crystal  space group  system  functional  remark  result
monoclinic S4Se6Ti5  No. 12  -  rev-vdW-DF2  -  E_form -1.28 eV atom⁻¹
orthorhombic AlPd2Sr2  No. 43  (001)-plane biaxial strain: +1%  DFT-LDA  -  density of electronic states g(E) within roughly 0.2 eV on either side of the Fermi level 0.550 states/eV per atom
A15 Nb3Si  Pm-3n  -1.2% biaxial strain in the (111) plane  PBEsol+DMFT  -  largest lasting magnetic moment of any d shell in the paramagnetic regime 0.134 μ_B; largest equal-time local magnetic moment of any d shell 1.725 μ_B; QP mass enhancement 1.110
HfPdFeGa  F-43m  -  GGA-PBEsol  not the ground state; without LO-TO splitting  highest Γ-point phonon frequency 185 cm^-1
L12 CrPt3  No. 221  -  HSE06 hybrid DFT  -  computed bandgap 0.00 eV
triclinic BaGeNa2SSe3  No. 1  -  HSE06 hybrid DFT  -  crystal density 3.958 g cm⁻³; avg. NN distance r_NN 2.528 Å; unit-cell parameter a 6.433 Å; length of lattice vector b 6.504 Å; unit cell dimension c 6.740 Å; mean distance d_avg of the 5 nearest atoms from the Na site 3.031 Å
trigonal B2BaBe2F2O6Zn  No. 147  -  HSE06 hybrid DFT  -  computed bandgap 7.13 eV
C14H8CuN6O2  P-1  at 3 GPa  SOGGA11  -  highest spin magnetic moment among all atomic sites 0.491 μ_B
orthorhombic Ag5Al6  No. 71  -  PET-OMat-S (machine-learned potential)  doubtful: it relaxed to a cell whose proportions differ from the given one's by over 8%  V/N 17.6 A^3/atom
orthorhombic BaGa5Ir2  No. 71  -  GGA-PBEsol  -  density of electronic states g(E) within roughly 0.2 eV on either side of the Fermi level 0.453 states/eV per atom; Hill shear modulus 35.79 GPa; Young's modulus E in the Hill approximation 88.55 GPa; ν (Hill average) 0.237; longitudinal sound velocity v_l (polycrystalline) 3.340 km/s; polycrystalline shear wave velocity 1.961 km/s
monoclinic C4HfTaW2  No. 12  (001)-plane biaxial strain: +1.6%  GGA-PBEsol  -  density of electronic states g(E) within roughly 0.2 eV on either side of the Fermi level 0.252 states/eV per atom; E_strained − E_unstrained 11.99 meV per atom; direction-averaged in-plane stress σ_ip (positive for tension) 11.24 GPa
tetragonal Co2Pt5Sn  No. 139  -  r2SCAN meta-GGA  -  net spin moment 0.63 Bohr magnetons per atom
Cd2TaN3  C2/m  -  HSE06 hybrid DFT  -  computed bandgap 2.19 eV
tetragonal MgRhRuZr  No. 111  -  HSE06 hybrid DFT  -  density of electronic states g(E) within roughly 0.4 eV on either side of the Fermi level 0.384 states/eV per atom
monoclinic AlPd2Sn  No. 14  uniaxial [001] strain of -0.8%  r²SCAN+D3(BJ)-ATM  -  density of electronic states g(E) within roughly 0.4 eV on either side of the Fermi level 0.258 states/eV per atom; E_strained − E_unstrained 0.408 meV per atom; uniaxial normal stress (compression negative) -0.894 GPa
orthorhombic C2HfN2Ti3  No. 47  -  GFN1-xTB (tight binding)  -  V/N 10.0 A^3/atom
CsCaP  P4/nmm  -  r2SCAN meta-GGA  doubtful  hole effective mass (harmonic mean over directions) 1.241 mₑ
cubic MnSn3Sr  No. 221  lattice fixed to that of SrMnGa3  PBEsol+DMFT  -  largest lasting magnetic moment of any d shell in the paramagnetic regime 1.387 μ_B; largest equal-time local magnetic moment of any d shell 2.213 μ_B; QP mass enhancement 2.555
YPd  Cmcm  -  r2SCAN meta-GGA  -  incompressibility 89 GPa
Sc2AsTe  R-3m  +3% uniaxial strain along [11-20]  r2SCAN meta-GGA  -  unit cell dimension c 19.87 Å; crystal density 5.216 g cm⁻³; avg. NN distance r_NN 2.770 Å; minimum first-shell coordination distance d_min of Sc 2.700 Å; distance from scandium to the furthest atom in its first coordination sphere 3.013 Å; average lateral strain -0.743 %
rhombohedral Al2CF2  No. 166  -  HSE06+D3(BJ)  -  computed minimum direct energy gap 2.126 eV
rhombohedral BaSeSrTe  No. 160  -  HSE06 hybrid DFT  -  computed minimum direct energy gap 2.997 eV
monoclinic AsMg6Pd8Sb  No. 10  (001)-plane biaxial strain: +1%  r2SCAN meta-GGA  -  V/N 16.2 A^3/atom
monoclinic CdMg4S6Zn  No. 10  -  MACE-MPA-0 (machine-learned potential)  -  V/N 18.1 A^3/atom